Computed values

formula & symmetry & case & method & remark & result \\
\hline
tetragonal PbSi$_{3}$ & #115 & Ga$_\text{Pb}$, 1 of 8 replaced & DFT-PBEsol & - & density of states N(E) averaged over approximately E$_{F}$ ± 0.4 eV 0.204 states/eV per atom \\
CuGe2P3 & Imm2 & neutral O interstitial, 30-atom cell, from the pure elements & DFT-HSE06 & doubtful: it includes the strain energy of another functional's geometry & formation energy -1.1 eV \\
tetragonal PtNiAl$_{2}$ & #119 & neutral V$_\text{Pt}$, 36-atom supercell & DFT-PBEsol & - & density of states N(E) averaged over approximately E$_{F}$ ± 0.4 eV 0.281 states/eV per atom \\
trigonal SrMgZn$_{2}$Ge$_{2}$ & #164 & - & PET-OMat-S (machine-learned potential) & without LO-TO splitting & highest phonon wavenumber at q = 0 (without LO–TO splitting) 209 cm^-1 \\